- borophosphosilicate glass (Si28B6P4O75, B:P:Si = 3:2:14), one Ar atom, at the limiting constriction of one cell, ringed by 5 Si, 1 B, 1 P and 7 O atoms, centre 2.04 Å from the nearest atom of the unperturbed matrix, nearest contact Ar–O at 2.60 Å: r²SCAN on r²SCAN+rVV10 geometries (remark: not checked against measurements; the glass is a bond-switching model) barrier to permeation (highest point of the easiest path through the glass, relative to the free gas) 1.22 eV, barrier to diffusion (highest point of the easiest path through the glass, relative to the lowest site) 1.19 eV
- sp²-bonded amorphous BN, one NH3 molecule, bottleneck of one cell, ring = 6 B + 6 N, d(bottleneck center–nearest atom) = 1.88 Å in the unperturbed host, guest–host d_min = 1.82 Å for H···N: r²SCAN on r²SCAN+rVV10 geometries (remark: not checked against measurements; the glass is a bond-switching model; for the intact gas, which may also react with the glass; a lower path may be missing) barrier to permeation (highest point of the easiest path through the glass, relative to the free gas) 3.44 eV, barrier to diffusion (highest point of the easiest path through the glass, relative to the lowest site) 4.69 eV
- densified amorphous SiO2, one Ar atom, at one cell's bottleneck, in a ring of 9 Si and 9 O atoms, centred 1.99 Å from the nearest atom of the undisturbed glass, closest contact Ar to O 2.54 Å: r²SCAN on r²SCAN+rVV10 geometries (remark: not checked against measurements; the glass is a bond-switching model) barrier to permeation (highest point of the easiest path through the glass, relative to the free gas) 2.48 eV, barrier to diffusion (highest point of the easiest path through the glass, relative to the lowest site) 2.19 eV
- amorphous hydrogenated silicon carbonitride (a-SiCN:H) containing 39 at.% hydrogen (Si36N22C28H54 model), one H2 molecule, at the bottleneck of one cell, ring of 12 Si, 5 C and 7 N atoms, centered 1.75 Å from the nearest atom of the unperturbed glass, shortest contact H–H 1.87 Å: rev-vdW-DF2 on r²SCAN+rVV10 geometries (remark: not checked against measurements; the glass is a bond-switching model) barrier to permeation (highest point of the easiest path through the glass, relative to the free gas) 0.71 eV, barrier to diffusion (highest point of the easiest path through the glass, relative to the lowest site) 0.85 eV
- FSG (SiOF) with 7 at.% F (modeled as Si36F8O68), one N2 molecule, at one supercell's bottleneck, with a closest N–F contact of 2.69 Å and its centre 2.49 Å from the nearest atom of the empty host: r²SCAN+rVV10 (remark: not checked against measurements; the glass is a bond-switching model) barrier to permeation (highest point of the easiest path through the glass, relative to the free gas) 0.15 eV, barrier to diffusion (highest point of the easiest path through the glass, relative to the lowest site) 0.42 eV, zero-point correction to the barrier to permeation 0.04 eV
- a-Si4O5N2, one triplet O2 molecule, at the bottleneck of a single glass model, ring made of 6 Si, 1 N and 5 O, centered 2.01 Å from the nearest atom of the undeformed glass, closest gas–glass pair O–O at 2.48 Å: r²SCAN+rVV10 (remark: not checked against measurements; a learned potential made the glass; the search can miss sites where the gas takes an electron or reacts) barrier to permeation (highest point of the easiest path through the glass, relative to the free gas) 1.21 eV, barrier to diffusion (highest point of the easiest path through the glass, relative to the lowest site) 1.52 eV, zero-point correction to the barrier to permeation 0.06 eV
- porous low-k organosilicate glass (SiCOH) with two methyl groups per three Si atoms (simulated as Si27C18O45H54), one triplet O2 molecule, at one supercell's bottleneck, with a closest O–H contact of 2.92 Å and its centre 2.96 Å from the nearest atom of the empty host: rev-vdW-DF2 on r²SCAN+rVV10 geometries (remark: not checked against measurements; the glass is a bond-switching model; the search can miss sites where the gas takes an electron or reacts; a lower path may be missing; the top is approximate, as no saddle converged) barrier to permeation (highest point of the easiest path through the glass, relative to the free gas) -0.10 eV, barrier to diffusion (highest point of the easiest path through the glass, relative to the lowest site) 0.08 eV
- organosilicate glass (SiCOH) with one methyl group to each Si (modelled as Si22C22O33H66), one HCl molecule, at one cell's bottleneck, centred 1.46 Å from the nearest atom of the undisturbed glass, closest contact H to H 2.29 Å: rev-vdW-DF2 on r²SCAN+rVV10 geometries (remark: not checked against measurements; the glass is a bond-switching model; the top is approximate, as no saddle converged) barrier to permeation (highest point of the easiest path through the glass, relative to the free gas) 0.11 eV, barrier to diffusion (highest point of the easiest path through the glass, relative to the lowest site) 0.49 eV
- organosilicate glass (SiCOH) with CH2 as a quarter of its bridges (modelled as Si32C16O48H32), one H2 molecule, at one cell's bottleneck, centred 1.87 Å from the nearest atom of the undisturbed glass, closest contact H to H 1.93 Å: r²SCAN on r²SCAN+rVV10 geometries (remark: not checked against measurements; the glass is a bond-switching model) barrier to permeation (highest point of the easiest path through the glass, relative to the free gas) 0.16 eV, barrier to diffusion (highest point of the easiest path through the glass, relative to the lowest site) 0.19 eV
- amorphous SiO2 with one OH group to six Si (modelled as Si36O75H6), one triplet O2 molecule: r²SCAN on r²SCAN+rVV10 geometries (remark: not checked against measurements; the glass is a bond-switching model; the search can miss sites where the gas takes an electron or reacts) barrier to permeation (highest point of the easiest path through the glass, relative to the free gas, median over 5 cells) 0.93 eV, barrier to diffusion (highest point of the easiest path through the glass, relative to the lowest site, median over 5 cells) 1.02 eV
- PSG with a 1:8 P:Si atomic ratio (modeled as Si32P4O74), one H2O molecule: PBE0-D3(BJ) on r²SCAN+rVV10 geometries (remark: not checked against measurements; the glass is a bond-switching model; in some cells a lower path may be missing, or one of the path's saddles is unconfirmed, so the barrier may be too low) barrier to permeation (highest point of the easiest path through the glass, relative to the free gas, median over 5 cells) 0.23 eV, barrier to diffusion (highest point of the easiest path through the glass, relative to the lowest site, median over 5 cells) 0.80 eV
- SiCO glass without hydrogen (carbon content 9 at.%, represented by Si42C10O64), one H2 molecule, bottleneck of one cell, ring = 7 Si + 7 O, d(bottleneck center–nearest atom) = 2.3 Å in the unperturbed host, guest–host d_min = 2.21 Å for H···O: r²SCAN on r²SCAN+rVV10 geometries (remark: not checked against measurements; the glass is a bond-switching model) barrier to permeation (highest point of the easiest path through the glass, relative to the free gas) 0.30 eV, barrier to diffusion (highest point of the easiest path through the glass, relative to the lowest site) 0.35 eV
- amorphous SiOₓ with x = 1.5 (modelled as Si44O66), one H2 molecule, at one cell's bottleneck, in a ring of 10 Si and 9 O atoms, centred 2.51 Å from the nearest atom of the undisturbed glass, closest contact H to O 2.22 Å: r²SCAN on r²SCAN+rVV10 geometries (remark: not checked against measurements; the glass is a bond-switching model) barrier to permeation (highest point of the easiest path through the glass, relative to the free gas) 0.12 eV, barrier to diffusion (highest point of the easiest path through the glass, relative to the lowest site) 0.16 eV